First-principles data

rhombohedral intermetallic HfNi4Al3 in #166, neutral V_Ni defect (next to 5 Al, 3 Hf and 6 Ni), 32-atom cell; PBEsol; average DOS within approximately ±0.4 eV of the Fermi level: 0.514 states/eV per atom
TaSn3S6Se2, neutral V_S defect (site 6 of 6) in a sheet, 36-atom cell; r2SCAN+SOC; average DOS within approximately ±0.4 eV of the Fermi level: 0.227 states/eV per atom
orthorhombic silver tin antimonide (AgSn5Sb4) in #69, Al_Sn defect (next to 1 Ag and 5 Sb), 1 in 15; PBEsol; average DOS within approximately ±0.4 eV of the Fermi level: 0.483 states/eV per atom
Heusler HfNi2Al in #225, neutral V_Al defect, 32-atom cell; LDA; average DOS within approximately ±0.4 eV of the Fermi level: 0.645 states/eV per atom
orthorhombic intermetallic Au8Cu7Mo in #69, close pair; r2SCAN+SOC; average DOS within approximately ±0.4 eV of the Fermi level: 0.375 states/eV per atom
tetragonal strontium nickel aluminum germanide (Sr2Ni4AlGe3) in #115, neutral Al_Ni defect (site 2 of 3), 30-atom cell; PBEsol; average DOS within approximately ±0.4 eV of the Fermi level: 0.624 states/eV per atom
CoPd2Al3 in P4/mmm, Ru substituting for Co, 1 in 4; r2SCAN; average DOS within approximately ±0.4 eV of the Fermi level: 0.329 states/eV per atom; spin polarization near EF: 3.75 %; largest local magnetic moment (spin contribution): 0.899 Bohr magnetons
tetragonal intermetallic Y3Au2Ga in #123, neutral Ga_Au defect, 24-atom cell; PBEsol; average DOS within approximately ±0.4 eV of the Fermi level: 0.679 states/eV per atom
Co3Ni4Cu in P4mm; r2SCAN-L; average DOS within approximately ±0.4 eV of the Fermi level: 1.082 states/eV per atom; spin polarization near EF: -68.55 %; largest local magnetic moment (spin contribution): 1.784 Bohr magnetons
orthorhombic iron silver fluoride (FeAg3F7) in #65; rMS-RPBEl (remark: not the ground state); average DOS within approximately ±0.4 eV of the Fermi level: 0.357 states/eV per atom; spin polarization near EF: 51.44 %; largest local magnetic moment (spin contribution): 4.215 Bohr magnetons
tetragonal intermetallic SrRuSn3 in #107, Pb_Sn defect (6-fold site), 1 in 15; r2SCAN+rVV10+SOC (remark: doubtful: the cells may differ in a second way, such as a distortion that only some of them made, so their differences needn't come from the stated change); average DOS within approximately ±0.4 eV of the Fermi level: 0.566 states/eV per atom
rhombohedral yttrium cobalt germanide (Y2Co3Ge) in #166, neutral C_i defect, 24-atom cell; TM (remark: doubtful: the cells may be in different spin or electronic states, so their differences needn't come from the stated change); average DOS within approximately ±0.4 eV of the Fermi level: 0.880 states/eV per atom
orthorhombic W3MoGeSi7 in #44, Nb_W defect (next to 1 Ge and 9 Si), 1 in 9; HSE12s; average DOS within approximately ±0.4 eV of the Fermi level: 0.142 states/eV per atom
hexagonal manganese nickel silicide (Mn2Ni3Si) in #194, Ge_Si defect, 1 in 6; r2SCAN; average DOS within approximately ±0.4 eV of the Fermi level: 0.467 states/eV per atom; spin polarization near EF: -9.80 %; net μ_spin per cell: 52.87 Bohr magnetons; largest local magnetic moment (spin contribution): 3.965 Bohr magnetons
Pt2Ag in P3, neutral Ag vacancy (next to 5 Ag and 7 Pt), 36-atom cell; r2SCAN; average DOS within approximately ±0.4 eV of the Fermi level: 0.799 states/eV per atom
orthorhombic iron cobalt nickel boride (Fe4Co3NiB4) in #38; BEEF-vdW; average DOS within approximately ±0.4 eV of the Fermi level: 0.856 states/eV per atom; spin polarization near EF: -38.43 %; largest local magnetic moment (spin contribution): 2.070 Bohr magnetons